NdSI (R-3m) / r2SCAN+rVV10 (remark: 4f levels left out) / calculated E$_g$^dir: 3.01 eV / calculated E$_g$ (with SOC): 2.57 eV / calculated direct gap E$_g$,dir with spin-orbit coupling included: 2.91 eV
RbScF$_4$ (rubidium scandium fluoride) (Cmcm) / DFT-HSE06 / calculated E$_g$^dir: 8.69 eV / calculated E$_g$ (with SOC): 8.69 eV
BeSiP2 (I-42d) / DFT-HSE06 / calculated E$_g$^dir: 1.87 eV / calculated E$_g$ (with SOC): 1.86 eV
RbAgB2Cl8 (R-3) / r2SCAN+rVV10 / calculated E$_g$^dir: 4.79 eV
PtRhSnO$_6$ (platinum rhodium tin oxide) (P4$_2$nm) / DFT-HSE06 / calculated E$_g$^dir: 1.49 eV
thallium iron trichloride (C2/m) / DFT-HSE06 / calculated E$_g$^dir: 3.70 eV / calculated E$_g$ (with SOC): 3.67 eV
NiV2O6·4H2O (C2/c) / DFT-HSE06 / calculated E$_g$^dir: 4.01 eV
SbAsO$_4$ (P2$_1$/c) / DFT-HSE06 / calculated E$_g$^dir: 4.50 eV / calculated E$_g$ (with SOC): 4.20 eV / calculated direct gap E$_g$,dir with spin-orbit coupling included: 4.46 eV